alpha-gallium mononitride, complex formed by a native N interstitial and a substitutional Sn impurity at the Ga site, charge 0, C1 but nearly Cs symmetry, local vibrational mode: the 3rd highest of 4, in a phonon gap
functional: r2SCAN
proportion of the vibrational mode's kinetic energy localised on the nitrogen of the defect: 0.35
modal KE fraction (N neighbor, 1.57 Å from defect N): 0.35
kinetic energy fraction of the mode localized on a Ga neighbor at 1.83 Å from the defect N: 0.05
angle between the c axis and the displacement of the defect N atom: 54 °